Simulation summary

Task: estimate the r2SCAN+rVV10 result for tetragonal MgIn15Bi4 (space group P4/mmm).
Answer: mean Bader charge on magnesium atoms 1.45 e, mean Bader charge on indium atoms -0.02 e and mean Bader charge on bismuth atoms -0.29 e

Q: What does DFT-r2SCAN give for cubic NbFe4Ga (space group F-43m)?
A: The mean Bader charge on niobium atoms is 0.98 e, the mean Bader charge on iron atoms is -0.24 e and the mean Bader charge on gallium atoms is 0.00 e.

Q: What does DFT-r2SCAN give for rhombohedral NaZn4As3 (space group R-3m)?
A: The mean Bader charge on sodium atoms is 0.85 e, the mean Bader charge on zinc atoms is 0.57 e and the mean Bader charge on arsenic atoms is -1.05 e.

Q: What does DFT-r2SCAN give for rhombohedral La2OSeF2 (space group R-3m)?
A: The mean Bader charge on lanthanum atoms is 2.14 e, the mean Bader charge on oxygen atoms is -1.38 e, the mean Bader charge on selenium atoms is -1.30 e and the mean Bader charge on fluorine atoms is -0.81 e.

Q: What does DFT-r2SCAN give for orthorhombic Ta4Mn3Co (space group Pmmm)?
A: The mean Bader charge on tantalum atoms is 0.78 e, the mean Bader charge on manganese atoms is -0.75 e and the mean Bader charge on cobalt atoms is -0.85 e.

Task: estimate the DFT-r2SCAN result for orthorhombic Ca4PdAg3 (space group Pmm2).
Answer: mean Bader charge on calcium atoms 1.35 e, mean Bader charge on palladium atoms -1.56 e and mean Bader charge on silver atoms -1.28 e

Q: What does DFT-r2SCAN give for Y3Mg3CuAgAu (space group P-6)?
A: The mean Bader charge on yttrium atoms is 1.58 e, the mean Bader charge on magnesium atoms is 1.26 e, the mean Bader charge on copper atoms is -3.13 e, the mean Bader charge on silver atoms is -2.45 e and the mean Bader charge on gold atoms is -2.93 e.

Task: estimate the DFT-r2SCAN result for tetragonal LaPd12Bi3 (space group P4/mmm).
Answer: mean Bader charge on lanthanum atoms 1.47 e, mean Bader charge on palladium atoms -0.29 e and mean Bader charge on bismuth atoms 0.65 e

Task: estimate the r2SCAN+U result for monoclinic Fr4Np3Si4O17 (space group C2/m).
Answer: mean Bader charge on francium atoms 0.90 e, mean Bader charge on neptunium atoms 2.76 e, mean Bader charge on silicon atoms 3.31 e and mean Bader charge on oxygen atoms -1.48 e

Q: What does DFT-r2SCAN give for trigonal Ba3SrTa2O9 (space group P-3m1)?
A: The mean Bader charge on barium atoms is 1.60 e, the mean Bader charge on strontium atoms is 1.58 e, the mean Bader charge on tantalum atoms is 2.96 e and the mean Bader charge on oxygen atoms is -1.37 e.

Q: What does DFT-r2SCAN give for trigonal YSiBO5 (space group P3_1)?
A: The mean Bader charge on yttrium atoms is 2.35 e, the mean Bader charge on silicon atoms is 3.32 e, the mean Bader charge on boron atoms is 2.44 e and the mean Bader charge on oxygen atoms is -1.62 e.

Task: estimate the DFT-r2SCAN result for cubic Sc2RhIr (space group Fm-3m).
Answer: mean Bader charge on scandium atoms 1.61 e, mean Bader charge on rhodium atoms -1.28 e and mean Bader charge on iridium atoms -1.94 e

Q: What does DFT-r2SCAN give for Pb3(PO4)2 (space group C2/c)?
A: The mean Bader charge on lead atoms is 1.50 e, the mean Bader charge on phosphorus atoms is 3.85 e and the mean Bader charge on oxygen atoms is -1.53 e.

Task: estimate the DFT-r2SCAN result for tetragonal La10US16 (space group P-4).
Answer: mean Bader charge on lanthanum atoms 1.88 e, mean Bader charge on uranium atoms 1.93 e and mean Bader charge on sulfur atoms -1.29 e

Task: estimate the DFT-r2SCAN result for monoclinic La3ZnSn (space group C2/m).
Answer: mean Bader charge on lanthanum atoms 0.92 e, mean Bader charge on zinc atoms -1.11 e and mean Bader charge on tin atoms -1.67 e

Task: estimate the DFT-r2SCAN result for rhombohedral ScMg3Zn8 (space group R3m).
Answer: mean Bader charge on scandium atoms 1.43 e, mean Bader charge on magnesium atoms 1.55 e and mean Bader charge on zinc atoms -0.76 e